crystal; symmetry; case; method; result
NaErMgCl6; Fdd2; -; r²SCAN+rVV10; "ρ 3.04 g cm⁻³; energy above the convex hull of competing phases 15 meV/atom"
RuHoSi; Pnma, orthorhombic; (101) surface plane; PET-MAD (on structures that it relaxed, not DFT); "N2 dissociation barrier starting from the gas-phase molecule, with energies and relaxed structures from a machine-learned interatomic potential 0.00 eV; activation energy for N2* dissociation (ML potential energies and geometries) 1.25 eV"
rock salt lanthanum nitride; Fm-3m, cubic; -; HSE; calculated band gap Eg 0.73 eV
CuAcSi; P-6m2, hexagonal; -; r²SCAN; volume per atom 23.2 A^3/atom